DFT results

Li₂TlI₃ (space group P-4m2, no. 115) (at 4 GPa) was studied in LDA, where its calculated band gap equals 2.1 eV.
When unstrained InPd (B2, Pm-3m) is measured, the band gap is 0 eV (a metal, no gap). Within HSE06, InPd (space group P63/mmc) (on the lattice of InCu) is found to have a calculated band gap of 0.0 eV.
Hf2TiN2 (space group R-3m) (on the lattice of Hf2ZrN2) was studied in optB86b-vdW, where its calculated band gap equals 0.0 eV.
Ba₃HfTi₂O₉ (space group P-3m1, no. 164) was studied in HSE06, where its calculated band gap equals 3.7 eV.